At the r2SCAN+rVV10 level, AlInSe<sub>2</sub>Te [Cm] shows a ΔE<sub>f</sub> of -0.62 eV atom⁻¹.

At the rVV10 level, ordered Al<sub>2</sub>Hf<sub>0.5</sub>Zr<sub>0.5</sub>N<sub>2</sub> [P2/m] shows a ΔE<sub>f</sub> of -0.98 eV atom⁻¹.